Computed values

Formula & Space group & Functional & Calculated bandgap energy [eV] \\
\hline
Sb4As2Se3 & C2/m & HSE06 & 0.07 \\